DFT results

At the GW (G0W0@PBE) level, hexagonal Li₃P (-1% biaxial strain in the (0001) plane) shows a calculated lowest direct bandgap of 2.949 eV.